- amorphous form of InGaZnO4, O atom (neighbours Ga at 1.82 Å (which has 4 O), Zn at 1.95 Å (4 O), Zn at 1.98 Å (4 O), In at 2.48 Å (5 O)), defect-free, melt-quenched sample 4, broadened by 1 eV, energy scale aligned to the experimental peak of ZnO: r2SCAN with half a core hole (remark: such values missed their lab check; a learned potential made the glass) photon energy at which the O K-edge absorption cross section first reaches 0.25 Mb 532.17 eV, centroid energy of the O K-edge absorption spectrum between 528 and 548 eV 538.95 eV, O K-edge XAS peak position (1st of 4 peaks) 536.0 eV, hν at the 2nd of 4 O K-edge absorption maxima 538.2 eV, E_peak (O K-edge absorption, peak 3 of 4) 540.2 eV, X-ray absorption peak energy E_p (O K edge, 4th of 4 peaks) 542.3 eV
- amorphous In-Ga-Zn-O (In:Ga:Zn = 1:1:4), O atom (neighbours Ga at 1.86 Å (which has 4 O), Ga at 1.87 Å (4 O), Zn at 1.89 Å (4 O)), defect-free, melt-quenched sample 3, broadened by 1 eV, energy scale aligned to the experimental peak of ZnO: LAK with a full core hole on r2SCAN geometries (remark: such values missed their lab check; a learned potential made the glass) photon energy at which the O K-edge absorption cross section first reaches 0.25 Mb 532.81 eV, centroid energy of the O K-edge absorption spectrum between 528 and 548 eV 538.69 eV, O K-edge XAS peak position (1st of 2 peaks) 535.5 eV, hν at the 2nd of 2 O K-edge absorption maxima 545.9 eV
- amorphous In-Ga-Zn-O (In:Ga:Zn = 1:2:1), O atom (of a hydroxyl; neighbours Zn at 1.92 Å (which has 4 O), Zn at 1.99 Å (5 O); H at 0.964 Å; 0.96 Å from the defect) at interstitial H (charge +1; as a hydroxyl; nearest metals Zn at 2.4 Å, Zn at 2.5 Å, Zn at 2.7 Å, Ga at 3.1 Å and Ga at 3.1 Å), 1 eV broadening applied, energy calibrant: measured ZnO peak: r2SCAN with half a core hole (remark: such values missed their lab check; a learned potential made the glass) photon energy at which the O K-edge absorption cross section first reaches 0.25 Mb 533.61 eV, centroid energy of the O K-edge absorption spectrum between 528 and 548 eV 539.92 eV, energy of the absorption maximum in the single-peaked O K-edge spectrum 536.9 eV
- amorphous In-Ga-Zn-O (In:Ga:Zn = 5:1:6), O atom (of a hydroxyl; neighbours Zn at 2.02 Å (which has 4 O), In at 2.13 Å (5 O), In at 2.52 Å (6 O); H at 1.014 Å; 1.01 Å from the defect) at interstitial H (charge +1; as a hydroxyl; nearest metals Zn at 2.5 Å, In at 2.5 Å, Ga at 2.6 Å, Zn at 2.7 Å and Zn at 3.0 Å), 1 eV broadening applied, energy calibrant: measured ZnO peak: LAK with a full core hole on r2SCAN geometries (remark: such values missed their lab check; a learned potential made the glass; includes a lasting rearrangement of the glass) photon energy at which the O K-edge absorption cross section first reaches 0.25 Mb 532.62 eV, centroid energy of the O K-edge absorption spectrum between 528 and 548 eV 539.50 eV, O K-edge XAS peak position (1st of 2 peaks) 533.7 eV, hν at the 2nd of 2 O K-edge absorption maxima 539.0 eV
- amorphous In-Ga-Zn-O (In:Ga:Zn = 3:1:1), O atom (neighbours In at 2.06 Å (which has 6 O), In at 2.15 Å (5 O), In at 2.19 Å (5 O)), defect-free, melt-quenched sample 2, broadened by 1 eV, energy scale aligned to the experimental peak of ZnO: LAK with a full core hole on r2SCAN geometries (remark: such values missed their lab check; a learned potential made the glass) photon energy at which the O K-edge absorption cross section first reaches 0.25 Mb 530.67 eV, centroid energy of the O K-edge absorption spectrum between 528 and 548 eV 538.28 eV, O K-edge XAS peak position (1st of 4 peaks) 532.1 eV, hν at the 2nd of 4 O K-edge absorption maxima 538.5 eV, E_peak (O K-edge absorption, peak 3 of 4) 542.1 eV, X-ray absorption peak energy E_p (O K edge, 4th of 4 peaks) 544.9 eV
- amorphous In-Ga-Zn-O (In:Ga:Zn = 5:1:3), O atom (neighbours Zn at 1.89 Å (which has 3 O), In at 2.18 Å (5 O), In at 2.27 Å (5 O), In at 2.27 Å (5 O); 2.61 Å from the defect) at an O vacancy (charge +2; the missing O was bonded to 2 In and 2 Zn; nearest metals Zn at 2.3 Å, In at 2.6 Å, Zn at 2.8 Å, In at 2.8 Å and Ga at 3.1 Å), 1 eV broadening applied, energy calibrant: measured ZnO peak: LAK with a full core hole on r2SCAN geometries (remark: such values missed their lab check; a learned potential made the glass; includes a lasting rearrangement of the glass) photon energy at which the O K-edge absorption cross section first reaches 0.25 Mb 531.88 eV, centroid energy of the O K-edge absorption spectrum between 528 and 548 eV 538.05 eV, O K-edge XAS peak position (1st of 3 peaks) 533.2 eV, hν at the 2nd of 3 O K-edge absorption maxima 536.2 eV, E_peak (O K-edge absorption, peak 3 of 3) 539.9 eV
- amorphous form of In2O3, O atom (neighbours In at 2.09 Å (which has 6 O), In at 2.14 Å (5 O), In at 2.17 Å (6 O), In at 2.20 Å (5 O); 3.01 Å from the defect) at an O vacancy (charge 0; the missing O was bonded to 4 In; nearest metals In at 1.6 Å, In at 1.8 Å, In at 2.2 Å, In at 2.5 Å and In at 3.6 Å), 1 eV broadening applied, energy calibrant: measured ZnO peak: r2SCAN with half a core hole (remark: such values missed their lab check; a learned potential made the glass) photon energy at which the O K-edge absorption cross section first reaches 0.25 Mb 531.25 eV, centroid energy of the O K-edge absorption spectrum between 528 and 548 eV 538.75 eV, O K-edge XAS peak position (1st of 2 peaks) 533.6 eV, hν at the 2nd of 2 O K-edge absorption maxima 538.5 eV
- amorphous In-Ga-Zn-O (In:Ga:Zn = 1:3:6), O atom (neighbours Zn at 1.88 Å (which has 4 O), Zn at 1.99 Å (4 O), Zn at 2.03 Å (4 O), Zn at 2.09 Å (4 O); 3.8 Å from the defect) at an O vacancy (charge 0; the missing O was bonded to 2 Ga and 2 Zn; nearest metals Ga at 1.4 Å, Ga at 1.6 Å, Zn at 2.1 Å, Zn at 2.5 Å and Zn at 3.3 Å), 1 eV broadening applied, energy calibrant: measured ZnO peak: r2SCAN with half a core hole (remark: such values missed their lab check; a learned potential made the glass) photon energy at which the O K-edge absorption cross section first reaches 0.25 Mb 531.87 eV, centroid energy of the O K-edge absorption spectrum between 528 and 548 eV 538.84 eV, O K-edge XAS peak position (1st of 2 peaks) 536.8 eV, hν at the 2nd of 2 O K-edge absorption maxima 542.1 eV